Computed values

transition-state theory on rev-vdW-DF2//r²SCAN+rVV10 (no better than guessing on published processes) run on non-crystalline MoO3 bearing 4.1 surface OH per nm² as a stand-in for the native oxide of Mo metal in comparison with non-crystalline SiO2 bearing 4.1 surface OH per nm², initial uptake of MoCl5 with no inhibitor, precursor supplied at 10 Pa (remark: this method missed its lab check on sticking probabilities; first steps on ideal surfaces, not a film's selectivity; one patch of a glass that a learned potential made; the limits are for a further step that takes 1 s or no time; the slab has a lower form; this approach missed its lab check on selectivity; uptake on SiO2 may be too low; uptake on oxidised Mo is rough) finished: lower bound on log10 of the oxidized Mo:SiO2 uptake-rate ratio at 250 °C = -1.5, lower bound on log10 of the oxidized Mo:SiO2 uptake-rate ratio at 400 °C = -1.1, lower bound on log10 of the oxidized Mo:SiO2 uptake-rate ratio at 550 °C = -0.9, upper limit of log10 of the uptake rate on oxidised Mo over that on SiO2 at 250 °C = 1.9, upper limit of log10 of the uptake rate on oxidised Mo over that on SiO2 at 400 °C = 2.2, upper limit of log10 of the uptake rate on oxidised Mo over that on SiO2 at 550 °C = 2.0